Computed values

| Compound | Case | Method | Remark | Result |
|---|---|---|---|---|
| dissociation of adsorbed AlF₂ into adsorbed AlF and F on Rh(211) | - | harmonic transition-state theory on rev-vdW-DF2 | this method missed its lab check on barriers | log10 of the forward rate constant in s⁻¹ (200 °C) 4.7; log10 of the forward rate constant in s⁻¹ (300 °C) 6.1; log10 of the forward rate constant in s⁻¹ (400 °C) 7.1; log10 of the backward rate constant in s⁻¹ (300 °C, per site at unit coverages) 9.0 |
| SiH₂I₂* ⟶ SiHI₂* + H* at the Si-terminated (011) facet of PtSi (lattice constants b < a < c) | - | harmonic transition-state theory on rev-vdW-DF2 | this method missed its lab check on barriers; the barrier may be too low, as DFT didn't follow the whole path | log10 of the forward rate constant in s⁻¹ (200 °C) 9.9; log10 of the forward rate constant in s⁻¹ (300 °C) 10.3; log10 of the forward rate constant in s⁻¹ (400 °C) 10.7; log10 of the backward rate constant in s⁻¹ (300 °C, per site at unit coverages) -1.3; log10 of the reaction probability per collision from the gas (300 °C) -1.8 |
| the reaction TiF4* → TiF3* + F* on Si-terminated C54-TiSi2(111) | - | harmonic transition-state theory on RPBE//rev-vdW-DF2 | an earlier saddle may be higher | log10 of the forward rate constant in s⁻¹ (200 °C) 5.4; log10 of the forward rate constant in s⁻¹ (300 °C) 6.5; log10 of the forward rate constant in s⁻¹ (400 °C) 7.2; log10 of the backward rate constant in s⁻¹ (300 °C, per site at unit coverages) 7.6; log10 of the reaction probability per collision from the gas (300 °C) -9.6 |
| reaction of adsorbed HCOOH with adsorbed O to give adsorbed HCOO and adsorbed OH on Mo(110) pre-covered with 6.2 O atoms per nm² | 1.12 nm² cell | harmonic transition-state theory on r²SCAN+rVV10//rev-vdW-DF2 | the same calculation in rev-vdW-DF2 missed its lab check on clean surfaces' barriers; the layer rearranges into a higher form than its reference, and a lower one may exist | log10 of the forward rate constant in s⁻¹ (200 °C, per site at unit coverages) 12.4; log10 of the forward rate constant in s⁻¹ (300 °C, per site at unit coverages) 12.5; log10 of the forward rate constant in s⁻¹ (400 °C, per site at unit coverages) 12.6; log10 of the backward rate constant in s⁻¹ (300 °C, per site at unit coverages) 8.2 |
| the reaction CH2CCCH2CHC* → CH2CCCHCHC* + H* on Ir(211) | - | harmonic transition-state theory on rev-vdW-DF2 | this method missed its lab check on barriers | log10 of the forward rate constant in s⁻¹ (200 °C) 3.4; log10 of the forward rate constant in s⁻¹ (300 °C) 5.2; log10 of the forward rate constant in s⁻¹ (400 °C) 6.5; log10 of the backward rate constant in s⁻¹ (300 °C, per site at unit coverages) 1.1 |
| the reaction CH3NH* → CH2NH* + H* on Cu(111) | - | harmonic transition-state theory on optB88-vdW//rev-vdW-DF2 | the same calculation in rev-vdW-DF2 missed its lab check on barriers | log10 of the forward rate constant in s⁻¹ (200 °C) 2.5; log10 of the forward rate constant in s⁻¹ (300 °C) 4.4; log10 of the forward rate constant in s⁻¹ (400 °C) 5.7; log10 of the backward rate constant in s⁻¹ (300 °C, per site at unit coverages) 6.4 |
| reaction Ru(tmm)(CO)3* → Ru(CH2C(CH)CH2)(CO)3* + H* on Ru(0001) precovered with 7.5 H per nm² | 1.59 nm² cell, tmm: trimethylenemethane | harmonic transition-state theory on rev-vdW-DF2 | this method missed its lab check on clean surfaces' barriers; an adsorbed state may be short-lived; may be too fast, as any rise to the separated fragments isn't counted | log10 of the forward rate constant in s⁻¹ (200 °C) 11.4; log10 of the forward rate constant in s⁻¹ (300 °C) 11.7; log10 of the forward rate constant in s⁻¹ (400 °C) 12.0 |
| the reaction Si3H8* + Cl* → SiH3SiH2SiH2* + HCl* on Si-terminated tetragonal MoSi2(112) | - | harmonic transition-state theory on RPBE//rev-vdW-DF2 | - | log10 of the forward rate constant in s⁻¹ (200 °C, per site at unit coverages) -4.6; log10 of the forward rate constant in s⁻¹ (300 °C, per site at unit coverages) -1.6; log10 of the forward rate constant in s⁻¹ (400 °C, per site at unit coverages) 0.4; log10 of the backward rate constant in s⁻¹ (300 °C, per site at unit coverages) 3.2 |
| reaction Al(N(CH3)2)2(Cp)* → Al(N(CH3)2)2* + (Cp)* on Al-terminated θ-CuAl2(001) | - | harmonic transition-state theory on r²SCAN+rVV10//rev-vdW-DF2 | the same calculation in rev-vdW-DF2 missed its lab check on barriers | log10 of the forward rate constant in s⁻¹ (200 °C) 4.0; log10 of the forward rate constant in s⁻¹ (300 °C) 5.5; log10 of the forward rate constant in s⁻¹ (400 °C) 6.5; log10 of the backward rate constant in s⁻¹ (300 °C, per site at unit coverages) 5.0; log10 of the reaction probability per collision from the gas (300 °C) 0.0 |
| COOH_ads → CO₂_ads + H_ads on silicon-terminated NbSi₂(101̄2) | - | harmonic transition-state theory on RPBE//rev-vdW-DF2 | - | log10 of the forward rate constant in s⁻¹ (200 °C) 6.2; log10 of the forward rate constant in s⁻¹ (300 °C) 7.4; log10 of the forward rate constant in s⁻¹ (400 °C) 8.2 |
| the reaction AlCl4* → AlCl3* + Cl* on Al/Co-terminated CoAl(110) | - | harmonic transition-state theory on rev-vdW-DF2 | this method missed its lab check on barriers; a bond is so stretched that an adsorbate may be little more than its pieces; the barrier may be too low, as DFT didn't follow the whole path | log10 of the forward rate constant in s⁻¹ (200 °C) 9.3; log10 of the forward rate constant in s⁻¹ (300 °C) 9.8; log10 of the forward rate constant in s⁻¹ (400 °C) 10.2 |
| the reaction AlH2F* → AlH2* + F* on Al-terminated Al3Ta(110) | - | harmonic transition-state theory on r²SCAN+rVV10//rev-vdW-DF2 | the same calculation in rev-vdW-DF2 missed its lab check on barriers | log10 of the forward rate constant in s⁻¹ (200 °C) 5.6; log10 of the forward rate constant in s⁻¹ (300 °C) 6.9; log10 of the forward rate constant in s⁻¹ (400 °C) 7.9; log10 of the backward rate constant in s⁻¹ (300 °C, per site at unit coverages) 12.7; log10 of the reaction probability per collision from the gas (300 °C) 0.0 |